Computed values

* monoclinic TiO(SO₃) (P2₁/c, No. 14): r2SCAN theoretical least direct gap 2.49 eV